crystal  space group  functional  result
CoNi14Pt  Amm2  r2SCAN meta-GGA  PDOS(E$_F$) of cobalt 3d orbitals per eV per atom of Co 1.16; PDOS(E$_F$) of nickel 3d orbitals per eV per atom of Ni 1.06; PDOS(E$_F$) of platinum 5d orbitals per eV per atom of Pt 0.38
Ti$_3$MoC$_4$  #166  r2SCAN meta-GGA  PDOS(E$_F$) of titanium 3d orbitals per eV per atom of Ti 0.27; PDOS(E$_F$) of molybdenum 4d orbitals per eV per atom of Mo 0.52; PDOS(E$_F$) of carbon 2p orbitals per eV per atom of C 0.14